| compound | symmetry | method | remark | result |
|---|---|---|---|---|
| Mg$_{2}$HgCd$_{3}$S$_{3}$Te$_{3}$ | #157 | vdW-DF-C09 | - | volume 29 Å³ per atom |
| Cs2LiIrO6 | Fm-3m | DFT-PBEsol | without LO-TO splitting | top optical phonon 736 cm⁻¹ |